Computed values

formula; space group; case; experiment; theory; result
Pb5Se2Te3; C2/m; In substituting for Pb (next to 6 Se), 1 in 15; -; r2SCAN; "lattice parameter a 7.804 angstrom; unit-cell parameter b 4.509 angstrom; unit-cell edge length c 18.54 angstrom; avg. dopant–NN distance (6 neighbors) 3.037 angstrom; relative change in mean atomic volume -0.992 %"
Mg2HgZn5S8; P3m1; bromine replacing sulfur (Br_S) (site 3 of 8), 1 out of 24; -; r2SCAN; "lattice parameter a 3.925 angstrom; unit-cell edge length c 25.84 angstrom; avg. dopant–NN distance (4 neighbors) 2.709 angstrom; relative change in mean atomic volume 2.321 %"
calcium carbonate-IIIb; P-1; -; CaCO3 (calcite, R-3c): density 2.72 g/cm³ (specific gravity); PBEsol; "lattice parameter a 6.287 angstrom; unit-cell parameter b 6.359 angstrom; unit-cell edge length c 6.536 angstrom; density 2.774 g/cm^3; avg. NN distance r_NN 1.487 angstrom; shortest interatomic distance 1.276 angstrom"
Ta3Nb4N7; I4/mmm; B substituting for N (site 4 of 4), 7.14% B; -; r2SCAN; "lattice parameter a 3.095 angstrom; unit-cell edge length c 31.58 angstrom; avg. dopant–NN distance (6 neighbors) 2.179 angstrom; relative change in mean atomic volume 0.878 %"
β-ditantalum nitride; -; -; a = 5.255, c = 4.919 Å (trigonal); r2SCAN; "lattice parameter a 5.298 angstrom; unit-cell edge length c 4.936 angstrom"
AcHBrI; R3m; selenium replacing bromine (Se_Br), 1 out of 7; -; rev-vdW-DF2; "lattice parameter a 4.332 angstrom; unit-cell edge length c 21.93 angstrom; avg. dopant–NN distance (6 neighbors) 3.157 angstrom; relative change in mean atomic volume -0.788 %"
2H-silicon carbide; -; gold replacing silicon (Au_Si), 1 out of 36; -; r2SCAN; "lattice parameter a 3.087 angstrom; unit-cell edge length c 5.073 angstrom; avg. dopant–NN distance (4 neighbors) 2.128 angstrom; relative change in mean atomic volume 1.281 %"
LaScNi2Sn2; P-3m1; As substituting for Sn, 25% As; -; r2SCAN; "lattice parameter a 4.367 angstrom; unit-cell edge length c 7.328 angstrom; avg. dopant–NN distance (10 neighbors) 2.854 angstrom; relative change in mean atomic volume -3.677 %"
Zr3Ag; Pm-3n; palladium replacing silver (Pd_Ag), doped with 25% palladium; -; r2SCAN; "lattice parameter a 5.531 angstrom; avg. dopant–NN distance (12 neighbors) 3.065 angstrom; relative change in mean atomic volume -0.861 %"
Nb2CrFe3; R-3m; -; -; PBEsol; "lattice parameter a 4.817 angstrom; unit-cell edge length c 11.23 angstrom; density 8.942 g/cm^3; avg. NN distance r_NN 2.460 angstrom; mean nearest-neighbour (NN) distance of iron for a coordination number of 12 2.575 angstrom"
Ca6TiO8; Fm-3m; -; -; HSE06; lattice parameter a 9.435 angstrom
V6PdSb; Pm-3; -; -; PBEsol; lattice parameter a 4.820 angstrom
Pd12Ag3Ge; P4/mmm; -; -; r2SCAN; "lattice parameter a 4.003 angstrom; unit-cell edge length c 15.26 angstrom"
O1-nickel dioxide; -; platinum replacing nickel (Pt_Ni), 1 out of 9; -; r2SCAN+D3(BJ); "lattice parameter a 2.815 angstrom; avg. dopant–NN distance (6 neighbors) 1.980 angstrom; relative change in mean atomic volume 2.654 %"
TiCoSi; P-62m; vanadium replacing titanium, 1 out of 9; -; r2SCAN; "lattice parameter a 5.998 angstrom; unit-cell edge length c 3.664 angstrom; avg. dopant–NN distance (15 neighbors) 2.786 angstrom; relative change in mean atomic volume -0.433 %"
Nb4ZnC2P; P-6m2; gold replacing zinc (Au_Zn), 1 out of 4; -; r2SCAN; "lattice parameter a 3.240 angstrom; unit-cell edge length c 12.49 angstrom; avg. dopant–NN distance (6 neighbors) 2.880 angstrom; relative change in mean atomic volume 0.556 %"
RhCoNi4Al6; Pmm2; -; -; r2SCAN; "lattice parameter a 2.912 angstrom; unit-cell parameter b 5.749 angstrom; unit-cell edge length c 8.608 angstrom"
Bi3Sb3S4Te5; P1; magnesium replacing bismuth (Mg_Bi) (next to 3 S and 3 Te), 1 out of 6; -; rVV10; "lattice parameter a 4.219 angstrom; unit-cell parameter b 10.13 angstrom; unit-cell edge length c 11.23 angstrom; avg. dopant–NN distance (6 neighbors) 2.948 angstrom; relative change in mean atomic volume -1.996 %"
Cs2CuAuI6; I4/mmm; -; -; r2SCAN; "lattice parameter a 8.276 angstrom; unit-cell edge length c 12.08 angstrom"
CoVO4; C2/m; -; -; r2SCAN; "lattice parameter a 11.61 angstrom; unit-cell parameter b 3.658 angstrom; unit-cell edge length c 6.261 angstrom"
PtNb2Se6; C2/m; -; -; r2SCAN+D3(BJ); "lattice parameter a 12.55 angstrom; unit-cell parameter b 3.385 angstrom; unit-cell edge length c 10.43 angstrom; density 7.162 g/cm^3; avg. NN distance r_NN 2.524 angstrom; angle between the a and c axes of the conventional cell 116.6 degrees"
BaLa2RuO6; R-3; Eu substituting for La, 1 in 8; -; PBEsol; "lattice parameter a 6.230 angstrom; unit-cell edge length c 13.81 angstrom; avg. dopant–NN distance (6 neighbors) 2.395 angstrom; relative change in mean atomic volume -0.490 %"
Au8CuGe2; C2/m; -; -; r2SCAN; "lattice parameter a 8.078 angstrom; unit-cell parameter b 10.72 angstrom; unit-cell edge length c 4.927 angstrom"
In5NAs4; I-4; mercury replacing indium (Hg_In) (next to 4 As), 1 out of 20; -; r2SCAN; "lattice parameter a 9.259 angstrom; unit-cell edge length c 5.898 angstrom; avg. dopant–NN distance (4 neighbors) 2.625 angstrom; relative change in mean atomic volume -0.053 %"
MgCdZn4S6; R3m; In substituting for Cd, 1 in 4; -; r2SCAN; "lattice parameter a 3.886 angstrom; unit-cell edge length c 58.12 angstrom; avg. dopant–NN distance (4 neighbors) 2.593 angstrom; relative change in mean atomic volume 0.606 %"
BaRhZn2; R3m; cobalt replacing rhodium (Co_Rh), 1 out of 8; -; r2SCAN; "lattice parameter a 4.373 angstrom; unit-cell edge length c 16.98 angstrom; avg. dopant–NN distance (6 neighbors) 2.500 angstrom; relative change in mean atomic volume -0.763 %"
chalcopyrite copper indium telluride; -; -; a = 6.179, c = 12.36 Å (tetragonal); r2SCAN; "lattice parameter a 6.228 angstrom; unit-cell edge length c 12.48 angstrom"
beta-Al2TiO5; Cmcm; Mn substituting for Ti, 1 in 6; -; HSE06; "lattice parameter a 3.596 angstrom; unit-cell parameter b 9.319 angstrom; unit-cell edge length c 9.584 angstrom; avg. dopant–NN distance (6 neighbors) 1.907 angstrom; relative change in mean atomic volume -0.630 %"
SrMgAl4; P-3m1; cadmium replacing magnesium (Cd_Mg), 1 out of 9; -; r2SCAN; "lattice parameter a 4.642 angstrom; unit-cell edge length c 7.237 angstrom; avg. dopant–NN distance (12 neighbors) 3.043 angstrom; relative change in mean atomic volume 0.139 %"
HfNbTi3C5; I4mm; -; -; r2SCAN; "lattice parameter a 3.142 angstrom; unit-cell edge length c 22.07 angstrom"
TiPt3Si6; P3m1; -; -; r2SCAN; "lattice parameter a 3.819 angstrom; unit-cell edge length c 12.75 angstrom"
CsYZnTe3; Cmcm; arsenic replacing tellurium (As_Te) (6-fold site), 1 out of 18; -; r2SCAN; "lattice parameter a 4.354 angstrom; unit-cell parameter b 17.20 angstrom; unit-cell edge length c 11.71 angstrom; mean nearest-neighbor distance d_NN of the dopant site 2.418 angstrom; relative change in mean atomic volume -1.047 %"